- OH adsorbed on the Si-terminated Mo3Si(110) surface precovered with 14.8 Si atoms/nm², 1.35 nm² of surface per periodic cell: rev-vdW-DF2 (remark: the layer has a lower arrangement that the search missed) shortest bond from adsorbate O to surface Si 1.65 Å, O-H bond length within the adsorbate 0.97 Å
- MeOH adsorbed on bare Si(111), with adatoms and rest atoms (2×2), molecularly adsorbed at 0.65 per nm²: r2SCAN+rVV10 shortest bond from adsorbate O to surface Si 2.01 Å, largest change in C-O bond length on adsorption 0.043 Å, largest change in O-H bond length on adsorption 0.009 Å, largest change in C-H bond length on adsorption -0.008 Å